Calculated properties

| crystal | symmetry | case | method | remark | result |
|---|---|---|---|---|---|
| Ag3In5 | Cm | - | HISS | - | calculated band gap 0.00 eV |
| Nb2WGe2 | P4/mbm | - | DFT (PBEsol) | - | frequency of the lowest Γ-point optical mode (negative values denote imaginary frequencies) 79.97 1/cm |
| HfMn2Hg3 | P4/mmm | - | HSE03 | - | atomic volume 19.8 Å³/atom |
| La2PtNi3 | R-3m | - | HSE06 hybrid DFT | - | C33 162.9 GPa; C44 32.68 GPa; Voigt-Reuss-Hill Poisson ratio ν_VRH 0.364; vL (polycrystal) 3.965 km/s; isotropic aggregate VS 1.831 km/s; Debye temperature from elastic wave velocities 237.3 K |
| CaRhCoP2 | I-4m2 | +1.5% biaxial strain in the (100) plane | PBEsol+DMFT | - | calculated band gap 0.00 eV |
| UPdAu4 | F-43m | - | vdW-DF-cx | - | atomic volume 18.5 Å³/atom |
| EuHCl (europium hydride chloride) | P4/nmm | - | PET-OMat-S (machine-learned potential) | - | atomic volume 18.8 Å³/atom |
| Pb2FeBiO6 | Fm-3m | - | MS1 | - | electronic density of states near the Fermi level (within about 0.2 eV) 0.106 states/eV per atom; spin polarization near the Fermi level -76.39 %; largest atomic spin magnetic moment 2.536 μ_B |
| Zn3SeTe2 | C222 | +0.75% biaxial strain in the (001) plane | GLLB-SC | - | electron band mass 0.06 m_e |
| CSe2 (carbon diselenide) | Pa-3 | at 3 GPa | mBJ | - | harmonic mean of the directional hole effective masses 0.876 m_e |
| GdSn | Pm-3m | - | DFT (PBEsol) | - | magnetic moment per atom 3.60 μB per atom |
| SrFeN2 | Cmce | - | mBEEF | - | electronic density of states near the Fermi level (within about 0.4 eV) 0.606 states/eV per atom |
| Co3Mn2Pd2Ni | P-4m2 | - | PBEsol+DMFT | - | largest long-lived d-shell local moment in the paramagnetic state 3.472 μ_B; maximum short-time (τ = 0) d-shell moment 3.647 μ_B |
| CdBi2O6 | P-31m | - | LAK | - | E_form -1.04 eV per atom |
| LiTiIrSn | F-43m | - | optPBE-vdW | - | electron band mass 0.92 m_e |
| Zr4Fe2IrRh | P4/mmm | - | DFT (PBEsol) | - | electronic density of states near the Fermi level (within about 0.2 eV) 0.645 states/eV per atom; spin polarization near the Fermi level 34.45 %; largest atomic spin magnetic moment 1.331 μ_B |
| CrRh6Au | P4/mmm | - | r2SCAN meta-GGA | - | isotropic aggregate VS 3.096 km/s; Debye temperature from elastic wave velocities 425.5 K |
| SrAg4Zn | P-6m2 | - | HISS | - | atomic volume 21.8 Å³/atom |
| MnFe3Si4 | R3 | -1.6% biaxial strain in the (0001) plane | MACE-MPA-0 (machine-learned potential) | - | atomic volume 10.8 Å³/atom |
| MnH2 (manganese dihydride) | I4/mmm | at 10 GPa | PBEsol+DMFT | not the ground state | calculated band gap 0.00 eV |
| VSSe | Cm | - | DFT-LDA | - | electronic density of states near the Fermi level (within about 0.2 eV) 0.795 states/eV per atom; spin polarization near the Fermi level -21.93 %; largest atomic spin magnetic moment 0.603 μ_B |
| ordered Ta1.5Nb0.5O5 | Cm | -0.8% biaxial strain in the (001) plane | r2SCAN meta-GGA | - | atomic volume 13.7 Å³/atom |
| VB3 | R-3m | - | PBEsol+DMFT | - | largest long-lived d-shell local moment in the paramagnetic state 0.066 μ_B; maximum short-time (τ = 0) d-shell moment 1.758 μ_B; quasiparticle mass enhancement 1.164 |
| Sr2CuO2I | R-3m | -0.8% biaxial strain in the (0001) plane | HSE06 hybrid DFT | - | unit-cell edge length a 4.054 Å; unit-cell edge length c 30.12 Å; volumetric mass density 4.622 g cm⁻³; average distance from each atom to its closest neighbor 2.293 Å; shortest Sr nearest-neighbour distance 2.430 Å; longest Sr bond length in the first coordination shell 2.430 Å |